First-principles data

With GFN1-xTB (tight binding), we obtain for InGaAlP₃ (P3m1, trigonal) a bulk modulus K of 71 GPa.
Calculations on Sr₂TaSnO₆ (Fm3̄m, cubic) with MACE-MPA-0 (machine-learned potential) yield a bulk modulus K of 112 GPa.
With PBEsol, we obtain for Cs2SnI6 (Fm-3m) a bulk modulus K of 11 GPa.
With PET-OMat-S (machine-learned potential), we obtain for AuCuV₂Se₄ (P6̄m2, hexagonal) a bulk modulus K of 67 GPa.
With MACE-MPA-0 (machine-learned potential), we obtain for LiNi₃Cu₃Ge (Amm2, orthorhombic) a bulk modulus K of 126 GPa.
Calculations on ReCrO₄ (Immm, orthorhombic) with MACE-MPA-0 (machine-learned potential) yield a bulk modulus K of 208 GPa.
Calculations on Zr₂N₂O (I4/mmm, tetragonal) with SevenNet-l3i5 (machine-learned potential) yield a bulk modulus K of 142 GPa.
Calculations on VMnN (I4̄m2, tetragonal) with MACE-MPA-0 (machine-learned potential) yield a bulk modulus K of 92 GPa.
Calculations on KSr₂AsCl₂ (P6̄m2, hexagonal) with PET-MAD-S 1.6 (machine-learned potential) yield a bulk modulus K of 26 GPa.
Calculations on Ti₂Co₃Al₃ (P4̄m2, tetragonal) with EAM (force field) yield a bulk modulus K of 130 GPa.
With MACE-MPA-0 (machine-learned potential), we obtain for Ba₁₀InAl₁₀Pb (Pmm2, orthorhombic) a bulk modulus K of 29 GPa.
With r²SCAN, we obtain for Sc2GaN3 (I4/mmm) a bulk modulus K of 210 GPa.
With GFN1-xTB (tight binding), we obtain for In2Ga2N3As (Pmm2) a bulk modulus K of 77 GPa.
Calculations on W₃GaC (Pm3̄m, cubic) with SevenNet-l3i5 (machine-learned potential) yield a bulk modulus K of 232 GPa.
Calculations on TiCoAgAl (P4mm, tetragonal) with PBE yield a bulk modulus K of 128 GPa.
Calculations on Sc2PI3 (P4/mmm) with BLYP yield a bulk modulus K of 42 GPa.
With PET-OMat-S (machine-learned potential), we obtain for TaNb₂C₃ (P2/m, monoclinic) a bulk modulus K of 294 GPa.
Calculations on ZrGe2SiO8 (Cmm2) with rigid-ion Morse (force field) yield a bulk modulus K of 283 GPa.
Calculations on Sr2OsGeO6 (Fm-3m) with MACE-MPA-0 (machine-learned potential) yield a bulk modulus K of 158 GPa.
Calculations on Mg₃ZnSe₄ (P4̄3m, cubic) with PBEsol yield a bulk modulus K of 51 GPa.
With MACE-MPA-0 (machine-learned potential), we obtain for MgCd2Zn3O6 (Cm) a bulk modulus K of 105 GPa.
With SevenNet-l3i5 (machine-learned potential), we obtain for Hf2GeSiO8 (I-4) a bulk modulus K of 225 GPa.
Calculations on Sr₂TiIrO₆ (I4/m, tetragonal) with PBEsol yield a bulk modulus K of 192 GPa.
Calculations on Mg3CdTe4 (P-43m) with r²SCAN yield a bulk modulus K of 38 GPa.